First-principles data

* Al2In2P3Sb (Pmm2, #25): HISS+SOC energy of mixing from In4P3Sb and Al4P3Sb in the Pmm2 structure 16.99 meV/atom